{"compound": "an adlayer of C6H6 on Al-terminated γ-TiAl(110)", "system": "1.83 nm² cell", "method": "optB88-vdW//rev-vdW-DF2", "remark": "not checked against measurements", "E_ads per adsorbate at 0.5 nm⁻² (average, negative = bound) [eV]": -0.56, "E_ads per adsorbate at 1.1 nm⁻² (average, negative = bound) [eV]": -0.58, "E_ads per adsorbate at 1.6 nm⁻² (average, negative = bound) [eV]": -0.59, "E_ads per adsorbate at 2.2 nm⁻² (average, negative = bound) [eV]": -0.61, "E_ads per adsorbate at 2.7 nm⁻² (average, negative = bound) [eV]": -0.59}
{"compound": "reaction Rh(C2H4)2Cp(g) + 10 O2(g) → Rh(s) + 9 CO2(g) + 9/2 H2(g) + 2 H2O(g)", "method": "CCSD(T) with measured sublimation enthalpies", "reaction enthalpy at 298 K [eV]": -44.22}
{"compound": "gas-phase dissociative ionization e⁻ + TiCl4(NCMe) → TiCl4 + MeCN⁺ + 2 e⁻", "system": "NCMe: acetonitrile", "method": "r²SCAN-D4//ωB97X-D3(BJ)", "remark": "not checked against measurements", "thermodynamic energy threshold E_thr at 0 K [eV]": 12.07}
{"compound": "an O vacancy with added 2 H near the interface of amorphous HfO2 on amorphous InGaZn4O7", "system": "5.4 Å into the amorphous HfO2 from interface 1", "method": "HSE06", "remark": "one site in one model; the defect moves or rebonds away from this site; a lower structure may be missing; the passivant doesn't stay bonded at the defect; not checked against measurements", "total energy gain from adding 2 free H atoms, with the Fermi level at the top of the valence band of amorphous InGaZn₄O₇ [eV]": 10.33, "E_bind(2 H) referenced to free atoms, positive for binding, at EF = midgap of a-InGaZn₄O₇ [eV]": 7.86, "Eb relative to 2 free H atoms (positive if bound), EF at the CBM of a-InGaZn₄O₇ [eV]": 5.38}
{"compound": "the bcc Ta(110) / fcc Cu(111) junction", "system": "the lowest in energy of 3 small samples, listed from the bottom up, matched at 10:14 surface cells, strained by up to 1.6%, each crystal's close-packed rows turned from the last one's by 9°, with about 25% of the atoms exchanged at random between the two interfacial planes", "method": "LAK + Landauer transport", "remark": "the same calculation in r2SCAN missed its lab check on sharp joins of pure metals; the mixing is imposed, and needn't be stable", "specific resistance [fΩ m²]": 1.16, "R̄ (incident from bottom Ta) [%]": 68.0, "average reflection probability R for electrons incident from the upper Cu side [%]": 53.2, "Landauer G/A [×10¹⁵ S/m²]": 0.5232}
{"compound": "an N dangling bond (backed by two Si) near the interface of Si3N4 on the polar faces of Al0.25Ga0.75N", "system": "5.2 Å into the amorphous Si3N4 from interface 1, the metal face, (0001), of Al0.25Ga0.75N against Si3N4, total charge 0, reaction: N• + H2 → N-H + H", "method": "HISS", "remark": "one path at one site in one model; not checked against measurements", "ETS − EIS [eV]": 0.79, "backward barrier [eV]": 0.96, "reaction energy [eV]": -0.18}
{"compound": "Si-N cleavage reaction in silicon nitride wet etching by aqueous HF₂⁻ (model cluster Si(NH₂)F₂-N(SiH₃)₂)", "system": "1 M etchant, 3 more waters treated explicitly, associative channel, distinct from the lowest-lying path found", "method": "ωB97M-V/SMD//B3LYP-D4", "remark": "this method missed its lab check; ωB97M-V's Si-N barriers are far below those from measured etch rates", "maximum Gibbs energy rise from the reactants or any minimum to a later transition state at 25 °C [kJ mol⁻¹]": 73.7}
{"compound": "OH- and NH-terminated β-Si₃N₄(0001) (6.0 OH/nm², 6.0 NH/nm²)", "system": "reaction O-[C3H9Si]* + Ru(EtCp)2 → O-Ru(EtCp)* + [C3H9Si]EtCp (Ru(EtCp)2 = bis(ethylcyclopentadienyl)ruthenium) at a full inhibitor layer of (dimethylamino)trimethylsilane (bound by SiMe3(NMe2) + H* → SiC3H9* + C2H7N; 2.0 per nm²), less one molecule per cell,, 1.50 nm² surface unit cell, gas-phase pressure of 10 Pa", "method": "transition-state theory on HSE06-D3(BJ)//r²SCAN+rVV10", "remark": "not checked against measurements; from a constrained structure, not a true saddle; the final products' energy is unknown; the slab has a lower form; with estimated vibrations", "lg(r_net / s⁻¹) per site, competing pathways excluded, T = 150 °C": -59.4, "lg(r_net / s⁻¹) per site, competing pathways excluded, T = 250 °C": -48.2, "lg(r_net / s⁻¹) per site, competing pathways excluded, T = 350 °C": -40.7}
{"compound": "H abstraction from adsorbed cyclo[CH₂CH₂CHCHCH₂CHCHCH] giving adsorbed cyclo[CH₂CHCHCHCH₂CHCHCH] and adsorbed H on Al-terminated θ-CuAl₂(001)", "method": "r²SCAN+rVV10//rev-vdW-DF2", "remark": "the same calculation in rev-vdW-DF2 missed its lab check", "ETS − EIS, with the adsorbed reactant as initial state [eV]": 1.37}
{"compound": "amorphous InGaZnO4 with 6.9 OH per nm²", "system": "O atom (bonded to C and Al, and to Ga of the surface) of intact adsorbed AlMe2(OiPr), coverage 0.86 per nm²", "method": "r²SCAN ΔSCF on r²SCAN+rVV10 geometries", "remark": "its lab check passed, but had no case like this; one small patch, and a learned potential made the glass; the surface is metastable, as it has a lower form; a bond of the surface opens", "EB(O 1s) (adsorbate-free surface E_vac = 0, calibrated to one experimental line) [eV]": 536.81, "O 1s binding energy shift relative to the substrate peak [eV]": 2.26, "initial-state part of BE(O 1s) − BE(substrate O 1s) [eV]": 1.02, "relaxation contribution to the O 1s chemical shift with respect to the substrate peak [eV]": 1.24}
{"compound": "clean Al(111)", "system": "O atom (bonded to C, and to Al of the surface; accepting an H bond from O) of intact adsorbed acetylacetone (enol), θ = 0.91 nm⁻²", "method": "r²SCAN ΔSCF on r²SCAN+rVV10 geometries", "remark": "not checked against measurements", "core-level O 1s binding-energy shift (relative to O bonded to C in gaseous Hacac, after adding the adsorbate-free surface's work function) [eV]": -1.73, "initial-state part of the O 1s shift (relative to O bonded to C in gaseous Hacac, after adding the adsorbate-free surface's work function) [eV]": 0.58, "final-state (screening) part of the O 1s shift (relative to O bonded to C in gaseous Hacac, after adding the adsorbate-free surface's work function) [eV]": -2.31}
{"compound": "clean Ru(0001)", "system": "surface Ru atom (bonded to H and 9 Ru, and to 2 C of the adsorbate; 0.1 Å above the adsorbate-free surface's top heavy atom) beside intact adsorbed acetylacetone (enol), θ = 0.99 nm⁻²", "method": "r²SCAN on r²SCAN+rVV10 geometries", "Bader effective charge of ruthenium in the ground state [e]": 0.01, "Bader atomic charge q(Ru) in the core-hole final state, hole charge counted [e]": -0.25}
{"compound": "electron-induced heterolytic cleavage of gas-phase AsI into the As cation and the I anion", "method": "CCSD(T)//ωB97X-D3(BJ)", "remark": "not checked against measurements; an atom's spin-orbit lowering may be too small", "thermodynamic energy threshold E_thr at 0 K [eV]": 8.77}
{"compound": "a free-standing (-111) film of 5 cation layers cut from monoclinic (P21/c) Hf0.5Zr0.5O2", "system": "Hf and Zr in alternate planes, with 4 H2O taken up on each face per 44 Å² cell", "method": "r²SCAN on r²SCAN+rVV10 geometries", "remark": "the same calculation in r2SCAN+rVV10 missed its lab check", "specific surface energy (mean of both faces, relative to the crystal and free H2O at 0 K) [J/m^2]": -0.42, "average adsorption energy E_ads per H₂O molecule, referenced to the clean slab (negative if favourable) [eV]": -1.112}
{"compound": "atomic S adsorbed on bare anatase TiO2(101)", "system": "coverage 0.86 per nm²", "method": "ωB97M-V//r²SCAN+rVV10", "remark": "not checked against measurements", "energy of adsorption, negative when adsorption is favorable [eV]": -1.65}
{"compound": "dissociation of adsorbed CH₂NH₂ into adsorbed CH₂NH and H on the Al/Co-terminated CoAl(110) surface", "method": "optB88-vdW//rev-vdW-DF2", "remark": "the same calculation in rev-vdW-DF2 missed its lab check", "ETS − EIS, with the adsorbed reactant as initial state [eV]": 0.80}
{"compound": "gaseous MoCl5⁺", "system": "singlet, cation of: molybdenum pentachloride", "method": "ωB97X-D3(BJ)", "Hirshfeld partial charge on molybdenum [e]": 0.80, "min. signed Hirshfeld charge on one Cl atom [e]": 0.01, "most positive stockholder (Hirshfeld) charge of any Cl atom [e]": 0.06}
{"compound": "the aqueous half-reaction [Fe(NH3)5(H2O)]³⁺ + e⁻ ⇌ [Fe(NH3)5(H2O)]²⁺", "method": "PBE0-D3(BJ)/SMD//B3LYP-D4 with no outer waters and a literature proton hydration energy", "remark": "the same calculation in ωB97M-V/SMD missed its lab check; the method's mean absolute error on like measurements is 0.38 V", "E⁰ vs. standard hydrogen electrode [V]": 1.23}
{"compound": "amorphous In-Ga oxide (In:Ga = 3:1)", "system": "O atom (bonded to 2 In and 1 Ga at 1.88 to 2.24 Å), defect-free, quenched sample 3", "method": "r2SCAN", "remark": "such values missed their lab check; a learned potential made the glass", "oxygen-17 quadrupolar coupling C_Q [MHz]": 3.30, "asymmetry ηQ of the quadrupole coupling tensor": 0.67}
{"compound": "F segregant at the N-terminated W(110)/TiN(111) coincidence interface", "system": "solute coverage 1 atom per 0.99 nm², 14:13 coincidence cell, 0.8° rotation, TiN strained 0.8% and -2.2%", "method": "r2SCAN", "remark": "this method missed its lab check; an idealized interface, with no sites tried inside the TiN", "Rice-Wang change in work of separation per solute atom, solute on the TiN fracture surface (negative if embrittling) [eV]": -2.33, "ΔW_sep (solute on the TiN fracture surface) [J/m^2]": -0.38}
{"compound": "reaction Ta(HN(CH3)2)(N(CH3)2)(NH2)* → Ta(N(CH3)2)(NH2)* + HN(CH3)2* on N-terminated ε-TaN(10-11)", "method": "RPBE//rev-vdW-DF2", "ETS − EIS, with the adsorbed reactant as initial state [eV]": 0.33}
{"compound": "(111) surface of TiN with a full oxygen overlayer where the next nitrogen layer would lie and hydrogen on every third oxygen atom", "system": "N atom (in C8H27MoN4; bonded to H, 2 C and Mo; donating 2 H bonds to O; one of 3 alike) of reacted Mo(NMe2)4 (turned into C8H27MoN4 (with H3 from the slab, on O)), θ = 1.08 nm⁻²", "method": "PBEsol ΔSCF on r²SCAN+rVV10 geometries", "remark": "its lab check passed, but had no case like this; an idealized termination; other products may be lower; the hole is probably overscreened in this small cell", "N 1s core-level binding energy (CLBE, Fermi-level reference, aligned to one measured peak) [eV]": 400.43, "N 1s binding energy shift relative to the substrate peak [eV]": 3.00}
{"compound": "amorphous Al2O3 with 7.2 OH per nm²", "system": "C atom (bonded to N and 3 C) of intact adsorbed tBuNH2, coverage 0.90 per nm²", "method": "HSE06 ΔSCF on r²SCAN+rVV10 geometries", "remark": "not checked against measurements; one small patch, and a learned potential made the glass; the surface is metastable, as it has a lower form", "core-level C 1s binding-energy shift (relative to C bonded to N and 3 C in gaseous tBuNH2) [eV]": 0.58}
{"compound": "wurtzite CoO(0001) with 5.7 bridging OH per nm² (a model of cobalt's native oxide), carrying the product of MoCl5 → MoCl4* + Cl*", "system": "reaction MoCl4* + H2 → MoHCl3* + HCl, 1.40 nm² cell", "method": "HSE06-D3(BJ)//r²SCAN+rVV10", "remark": "not checked against measurements; other bonds change too; the precursor's own reaction is doubtful", "final-state energy with products adsorbed, relative to reactants at infinite separation [eV]": -0.32, "overall energy change of reaction from isolated reactants to isolated products [eV]": 0.68, "byproduct desorption energy, E_des [eV]": 1.00}
{"compound": "single gas-phase pair of neutral Co and Cd atoms", "system": "lowest-lying state found, measured from the free-atom dissociation limit", "method": "scalar-relativistic ωB97M-V", "remark": "not checked against measurements", "interaction energy at a separation of 0.3 Å [eV]": 8220.6, "interaction energy at a separation of 0.35 Å [eV]": 5533.0, "interaction energy at a separation of 0.4 Å [eV]": 3848.8, "interaction energy at a separation of 0.45 Å [eV]": 2772.5, "interaction energy at a separation of 0.5 Å [eV]": 2025.8, "interaction energy at a separation of 0.6 Å [eV]": 1065.3}
{"compound": "single gas-phase pair of neutral O and Te atoms", "system": "lowest electronic state found, unrestricted calculation", "method": "scalar-relativistic r²SCAN", "difference between the numbers of majority- and minority-spin electrons at 1.1 Å": 2, "difference between the numbers of majority- and minority-spin electrons at 1.2 Å": 2, "difference between the numbers of majority- and minority-spin electrons at 1.3 Å": 2, "difference between the numbers of majority- and minority-spin electrons at 1.4 Å": 2, "difference between the numbers of majority- and minority-spin electrons at 1.5 Å": 2, "difference between the numbers of majority- and minority-spin electrons at 1.6 Å": 2}
{"compound": "amorphous multicomponent oxide with In, Ga and Zn cations in a mole ratio of 4:1:1", "system": "In atom (bonded to 5 O; 3.59 Å from the defect) at an O vacancy holding two H (charge +2; as one H on metal and a hydroxyl; the missing O was bonded to 4 In; nearest metals In at 2.1 Å, In at 2.2 Å, In at 2.3 Å, In at 2.7 Å and In at 3.6 Å)", "method": "r2SCAN", "remark": "not checked against measurements; a learned potential made the glass; includes a lasting rearrangement of the glass; without the cell's charged background, about 0.2 eV higher per unit of positive charge; with the core hole its sign may differ", "initial-state In 1s core-level binding energy shift relative to the In average in the defect-free film [eV]": 0.66, "initial-state In 1s core-level shift (CLS) from the same atom's binding energy in the pristine structure [eV]": 0.13}
{"compound": "Si_ad on Si/Zr-terminated ZrSi(001) (CrB type)", "system": "bulk-terminated surface", "method": "PBEsol + transition-state theory with r²SCAN vibrations", "remark": "the same calculation in r2SCAN missed its lab check on pure metals' adatoms; this ideal face wouldn't be stable in equilibrium", "decimal logarithm of the defect diffusivity in cm²/s for surface migration across [100] at 300 °C": -20.4}
{"compound": "organosilicate glass (SiCOH) with 25% of the bridging O atoms replaced by CH₂ (Si₃₂C₁₆O₄₈H₃₂ supercell)", "system": "reaction Si-O + HF → Si-F + H-O of one molecule with one Si-O bond, scissile bond of 1.63 Å chosen to give a low-energy transition structure, attacked Si center bearing 3 O and 1 C, departing O 2-fold coordinated by Si with a bond angle of 138°", "method": "rev-vdW-DF2 on r²SCAN+rVV10 geometries", "remark": "not checked against measurements; the glass is a bond-switching model", "energy of the pre-reaction complex relative to the gas-phase molecule and the bare glass [eV]": -0.47}
{"compound": "clean C54-TiSi₂(001) surface", "system": "full inhibitor layer of butanethiol (bound by BuSH → C4H9S* + H*), A = 1.57 nm², θ = 5.1 molecules nm⁻²", "method": "r²SCAN+rVV10", "remark": "the slab has a lower form", "mean d(S-Ti) of the bonds to the surface [Å]": 2.54, "mean d(S-Si) of the bonds to the surface [Å]": 2.28, "average total Bader charge of the largest chemisorbed fragment of a molecule [e]": -0.62, "dipole moment change per cell with respect to the uninhibited surface (positive end outward = positive) [e Å]": 0.59}
{"compound": "Sb on In's site beside a vacancy of Se in free-standing monolayer InSe", "method": "HSE06", "remark": "such values missed their lab check", "transition level ε(+2/+1) measured from the VBM [eV]": 0.37, "transition level ε(+2/+1) measured down from the CBM [eV]": 1.90, "(+2/+1) transition level referenced to vacuum [eV]": -6.07, "transition level ε(+1/0) measured from the VBM [eV]": 0.68, "transition level ε(+1/0) measured down from the CBM [eV]": 1.59, "(+1/0) transition level referenced to vacuum [eV]": -5.75}
{"compound": "HfO₂ in the monoclinic P21/c phase", "system": "coherent with the (111) plane of the polar phase at +3% biaxial strain, in its own most stable orientation", "method": "HSE06 on r²SCAN+rVV10 geometries", "remark": "not checked against measurements", "energy of the highest filled state with respect to the polar Pca2_1 film's, with the anions as the alignment reference [eV]": -0.15, "CBO with respect to the polar Pca21 film, aligned at the anions [eV]": -0.34}